With r²SCAN, we obtain for the Mg_Ru defect in RuAl (Pm-3m, No. 221) (chemical potentials bounded by the elemental phases or spontaneous vacancy formation, competing compounds not considered) (remark: not checked against measurements) a dissolution energy of Mg from bulk Mg (Ru-rich) of 0.73 eV and a dissolution energy of Mg from bulk Mg (Al-rich) of -0.70 eV. With PBEsol + Landauer transport, we obtain for tantalum at a coherent Σ3 (111)[1-10] twin boundary in face-centered cubic copper (occupying Cu lattice sites, 1.51 solutes per nm²) (remark: the same calculation in r2SCAN missed its lab check on pure metals' clean boundaries; the solute hardly binds there; the solute's site lies off the boundary plane; may not be converged) a solute-induced increase in specific grain boundary resistance of 0.375 fΩ m², a RA product of 0.401 fΩ m², a mean electron reflectance of 30.9 % and a Landauer G/A of 0.7704 ×10¹⁵ S/m².